Computed values

orthorhombic Pd3S (110)/fcc Cu (110) / r²SCAN+rVV10 / work of separation 3.24 J/m^2 / d_min (film–substrate) 2.30 Å / work function difference (Pd3S minus Cu) 0.568 eV